1. gaseous Sn(vinyl)⁻, triplet, anion of: vinyltin: B2GP-PLYP-D3(BJ)//ωB97X-D3(BJ) (remark: the singlet is spin-contaminated, so the true gap is probably about twice this) ΔE_elec(singlet − triplet) 0.21 eV
2. polar orthorhombic (Pca21) ZrO2 with Ba on 3.12% of the cation sites and compensating vacancies on 1.56% of the O sites, (111) growth plane, +3% biaxial strain, disorder represented by a single quasi-random Zr31BaO63 supercell: r2SCAN+rVV10 mean atomic charge of Ba from Bader analysis 1.54 e, mean atomic charge of Zr from Bader analysis 2.68 e, mean atomic charge of O from Bader analysis -1.35 e